Computed values

## cubic Laves phase TiCo2, shear strain of +5.4% between the [001] and [110] directions
SG4 results
lowest optical phonon at the zone centre (negative if imaginary): -57.13 cm⁻¹

## Na2BaPtO4 [#119]
GGA-PBEsol results
lowest optical phonon at the zone centre (negative if imaginary): 45.01 cm⁻¹